First-principles data

With r2SCAN+rVV10, we obtain for triclinic C12H13Cl3N4O (P-1) a m*h,a of 2.0 m_0 and an effective hole mass along a direction 7 degrees from the crystallographic b axis of 42 m_0. With r2SCAN+rVV10, we obtain for triclinic C30H30Er2N2O16 (P-1) an effective mass of holes at an angle of 3° to [01−1] of 5.8 m_0 and an effective mass of holes at an angle of 4° to [011] of 46 m_0. With r2SCAN, we obtain for monoclinic Mg2Zn2As3 (C2/m) a hole effective mass along the b axis of 0.17 m_0, a m*h,a of 1.9 m_0 and a hole effective mass perpendicular to the ab plane of 6.5 m_0. With r2SCAN, we obtain for In2WO6 (P2/c) a hole effective mass along the b axis of 1.2 m_0, an effective mass of holes normal to the (100) plane of 2.6 m_0 and a c-axis hole effective mass of 7.5 m_0. With r2SCAN+rVV10, we obtain for rhombohedral Cs2RbEuCl6 (R-3m) an effective mass of holes in the a–b plane of 3.3 m_0 and a c-axis hole effective mass of 16 m_0. Calculations on triclinic C8H24Cl2CuN4O8 (P-1) with r2SCAN+rVV10 yield an effective mass of holes at an angle of 16° to [011] of 11 m_0. With r2SCAN+U, we obtain for monoclinic Ba2CrO4 (P21/c) a m*h,a of 4.6 m_0, a hole effective mass along the b axis of 17 m_0 and a hole effective mass perpendicular to the ab plane of 32 m_0. Calculations on triclinic Sr5Ti5O13 (P-1) with r2SCAN+U yield a hole effective mass along [1−11] of 0.57 m_0 and a hole effective mass along [1−1−1] of 1.1 m_0. With r2SCAN+rVV10, we obtain for trigonal Sn2Sb2Se5 (P-3m1) an effective mass of holes in the a–b plane of 0.34 m_0 and a c-axis hole effective mass of 0.18 m_0. With r2SCAN+rVV10, we obtain for C11H14BrNO3S (P-1) an effective mass of holes at an angle of 9° to [01−1] of 2.7 m_0, an effective mass of holes at an angle of 20° to [111] of 12 m_0 and an effective mass of holes at an angle of 31° to [1−10] of 22 m_0. With r2SCAN+U, we obtain for Sr2UO4 (Pbam) a c-axis hole effective mass of 4.5 m_0. Calculations on Rb2MgNp2S6 (C2/m) with r2SCAN+rVV10 yield a hole effective mass along the b axis of 12 m_0 and a m* of holes at 7° from the a-axis of 29 m_0.